ωB97M-V//r2SCAN+rVV10 gives EtSH adsorbed on fluorinated bixbyite In2O3(111), with 10.1 F per nm² (non-dissociative adsorption, θ = 0.56 nm⁻²) (remark: not checked against measurements; one of several forms of this termination) an E_ads (negative for stable adsorption) of -1.30 eV.
RPBE//rev-vdW-DF2 predicts that adsorbed SiFI₃ on Co/Si-terminated CoSi₂(110) (remark: the same calculation in rev-vdW-DF2 missed its lab check) has an adsorption energy (negative values indicate binding) of 0.21 eV and a formation energy w.r.t. HF(g) + SiH₄(g) + HI(g) + H₂(g) of -2.60 eV.